## AgCuZrS3 in Pmma
DFT-HSE06 results
total magnetic moment per atom: 0.00 μB per atom

## MgAl2Te4 in R-3m
r2SCAN+rVV10 results
total magnetic moment per atom: 0.00 μB per atom